formula; space group; case; method; remark; result
monoclinic HfO2; P21/c; Sn on Hf's site next to interstitial H, net spin 1 μB at charge 0 and 0 μB at charge -1, in a metastable form at charge -1; HSE06; "one charge is never the lowest (negative U); the host also self-traps holes; such barriers missed their lab check, and real ones can be far lower"; "classical h⁺ capture barrier (CCD curve crossing, q_initial = -1) 2.00 eV; Marcus barrier for hole capture in charge state -1 1.75 eV"
hexagonal gallium nitride; -; defect pair of a N vacancy and substitutional Fe on the Ga site, total magnetic moment 4 μB for q = 0 and 3 μB for q = -1; r2SCAN; such barriers missed their lab check, and real ones can be far lower; "ΔE_b for electron capture, q = 0 (classical, from potential energy curves along the configuration coordinate) 0.00 eV; Marcus activation energy for electron capture by the defect in charge state 0 0.00 eV; Marcus barrier for hole capture in charge state -1 0.34 eV"